DFT results

Crystal, Case, Functional, Remark, Result
elementary step CCHCHCC* + * → CHCC* + CHC* on Mo(110), -, rev-vdW-DF2, -, "breaking C–C bond length in the transition state 1.90 Å; transition-state imaginary-mode wavenumber with immobile slab atoms, sign dropped 210 cm-1; Bader charge on the adsorbate in the transition state (net) -2.72 e; zero-point energy correction to the forward activation energy -0.12 eV"
"amorphous mixed oxide of indium, gallium and zinc in the atomic proportions 3:1:2", "Ga atom (bonded to 5 O at 1.86 to 2.05 Å), sample 5, generated by quenching, no defect introduced", r2SCAN with semicore states, such values missed their lab check; a learned potential made the glass, C_Q (e²qQ/h) of ⁷¹Ga -20.1 MHz
W dopant on the Hf site at the 180° (010) domain wall in orthorhombic Pca2_1 Hf0.5Zr0.5O2, "cations ordered in alternating (001) layers, Pbca-type wall reversing the tetragonal pattern but keeping polar-layer registry, q = +2 defect on the (0, 0, 0) site of the paraelectric parent cell, one per 53 Å² of wall, switching path with O going through the cation plane", r2SCAN+rVV10, "not checked against measurements; uncorrected for its images' field, which can attract the wall", "barrier to the wall stepping through the defect in the more favorable direction 0.894 eV; activation energy of the single wall step that crosses the defect, taken in the harder direction 0.919 eV; ΔE_barrier for the DW to pass the defect, overall, easier direction 1.035 eV; Ea for domain-wall motion past the defect (overall, hard direction) 1.035 eV"
a-InGaZnO4 cooled at a rate of 3 × 10¹² K/s, "Ga atom (bonded to 4 O at 1.85 to 1.87 Å), sample 8, generated by quenching, no defect introduced", LAK on r2SCAN geometries, such values missed their lab check; a learned potential made the glass, C_Q (e²qQ/h) of ⁷¹Ga 9.7 MHz